Q: What does MACE-MPA-0 (machine-learned potential) give for ordered Cd0.2Zn0.8O (space group R3m) ((0001) in-plane biaxial strain of +3%)?
A: The atomic volume is 13.7 Å^3/atom.

Q: What does PBEsol give for ordered SnS0.4Se0.6 (space group I4/mmm)?
A: The volumetric mass density is 5.891 g/cc, the average nearest-neighbor distance is 2.882 Å, the cell length a is 4.148 Å, the cell length c is 29.31 Å and the average nearest-neighbor distance at the 6-coordinate Sn site is 2.933 Å.

Q: What does MACE-MPA-0 (machine-learned potential) give for SnGe4Si (space group P3m1)?
A: The atomic volume is 24.7 Å^3/atom.

Task: estimate the PET-OMat-S+D3(BJ) (machine-learned potential) result for Ga3AlN2P2 (space group Cm).
Answer: bulk elastic modulus 112 GPa

Q: What does r2SCAN give for Ca2FeCo3Si2P2 (space group C2) ((001) in-plane biaxial strain of +2.4%)?
A: The cell length a is 5.525 Å, the b-axis lattice constant is 10.03 Å, the cell length c is 5.349 Å, the volumetric mass density is 4.827 g/cc, the average nearest-neighbor distance is 2.373 Å and the smallest first-neighbour distance of iron is 2.197 Å.

Q: What does PBEsol give for BaAuAlGe2 (space group I4mm) (remark: without LO-TO splitting)?
A: The highest-frequency Γ mode without LO–TO splitting is 285 cm⁻¹.

Task: estimate the PET-OMat-S (machine-learned potential) result for Zn2GeSiN4 (space group I-4).
Answer: frequency of the lowest Γ-point optical mode (negative values denote imaginary frequencies) 169.5 cm⁻¹

Task: estimate the r2SCAN result for BeZn3S4 (space group P3m1).
Answer: electron band mass 0.23 m₀

Task: estimate the LDA result for WAlO4 (space group P2_1/c).
Answer: computed energy gap 0.00 eV

Task: estimate the PBEsol result for HfPtSi (space group F-43m).
Answer: elastic constant C44 84.45 GPa, Poisson's ratio (Voigt–Reuss–Hill average) 0.323, polycrystalline longitudinal sound velocity 4.718 km/s, S-wave velocity of the polycrystalline material 2.415 km/s and Debye temperature ΘD from the average sound velocity 304.8 K

Q: What does PBEsol give for ScAu4 (space group I4/m) (+1.6% uniaxial strain along [110])?
A: The frequency of the lowest Γ-point optical mode (negative values denote imaginary frequencies) is 76.49 cm⁻¹.

Q: What does SevenNet-0 (machine-learned potential) give for LaLu3Se4F4 (space group Imm2)?
A: The atomic volume is 18.5 Å^3/atom.